Simulation summary

At the r2SCAN+rVV10 level, benzotriazole adsorbed on Co(0001), with a full layer of H in fcc hollows (coverage 1.19 per nm², intact) shows a minimum nonbonded N(ads)···Co(surf) distance of 3.59 Å.